a 4-atom Co cluster on α-cristobalite SiO2(101) with 4.9 Cl per nm², lowest form found, unreacted with the surface; r2SCAN+rVV10 (remark: this method missed its lab check; an atom lies within the surface; may include a change of the surface itself; includes the cost of raising sunken adatoms to the surface; a lower flat form between the capping groups may have been missed; a much lower form may have been missed; rests on an intact structure that is metastable against reacting with the surface; the flat form may be barely stable, or a saddle); binding energy per atom relative to isolated adatoms (positive = bound): 1.31 eV; detachment energy of one atom to an isolated adatom: 2.13 eV